Computed values

PBEsol+DMFT run on SrCrO₂ in No. 123, (100)-plane biaxial strain: +2% finished: computed band gap = 2.00 eV
hybrid DFT (HSE06) run on alpha-vanadia in No. 59, shear strain of +3% between the [001] and [010] directions (remark: doubtful: it relaxed to a cell whose proportions differ from the given one's by over 8%) finished: computed band gap = 3.65 eV; vs measured: unstrained V2O5 (Pmmn): band gap 2.1 eV
HISS run on WCo₄NiSi₉ in No. 160, -2.4% strain applied along the [1-100] axis finished: computed band gap = 0.00 eV
DD-r2SCANH run on GeH3Cl in Cmc21, at 3 GPa finished: computed band gap = 7.25 eV
hybrid DFT (HSE06) run on Sc₆P₂SbAs₃ in No. 8 finished: computed band gap = 0.00 eV
MS1 run on Zn₈Sn in No. 139 finished: computed band gap = 0.00 eV
LAK run on Pt₂NiAl₃ in No. 115, 4 GPa finished: computed band gap = 0.00 eV
r2SCAN+rVV10 run on WPbO₄ in No. 198 finished: computed band gap = 4.82 eV; vs measured: WPbO4 (scheelite, I41/a): band gap 3.9 eV
DD-r2SCANH run on carbon disulphide in No. 64, 1 GPa finished: computed band gap = 4.95 eV
rev-vdW-DF2 run on Hf₄MnRh₃ in No. 123, +2.4% strain applied along the [110] axis finished: computed band gap = 0.00 eV
hybrid DFT (HSE06) run on RaO in P63/mmc finished: computed band gap = 3.34 eV
DFT (r2SCAN) run on CoIr₂Ge₄ in No. 12 finished: computed band gap = 0.00 eV
hybrid DFT (HSE06) run on MnFeAu₄Pd₃ in No. 1 finished: computed band gap = 0.00 eV
hybrid DFT (HSE06) run on Au3NbSe3Te in R3m finished: computed band gap = 1.35 eV
vdW-DF run on Y₃PBi₂ in No. 164 finished: computed band gap = 0.00 eV
r2SCAN+rVV10 run on MnPbSb2O8 in Cmmm, on the lattice of MnSnSb2O8 finished: computed band gap = 0.00 eV
hybrid DFT (HSE06) run on HgGeH₆ in No. 225 finished: computed band gap = 0.00 eV
hybrid DFT (HSE06) run on La₄SnSbTe₂ in No. 10 finished: computed band gap = 0.00 eV
hybrid DFT (HSE06) run on ZrTi2Pt3Si3 in P3m1, -1% biaxial strain in the (0001) plane finished: computed band gap = 1.77 eV
DFT (r2SCAN) run on Sc₄In₃Te in No. 65 finished: computed band gap = 0.00 eV
v2-sregTM run on Hf₄C₂AsSe in No. 187, (0001)-plane biaxial strain: -2.25%, cell clamped out of plane finished: computed band gap = 0.00 eV
hybrid DFT (HSE06) run on FeHgO in No. 12, spin-unpolarized finished: computed band gap = 0.00 eV
DFT-LDA run on BaSrSnBiO₆ in No. 216 finished: computed band gap = 0.00 eV
DFT (PBEsol) run on Sc₂CuInO₅ in No. 156, 9 GPa finished: computed band gap = 0.00 eV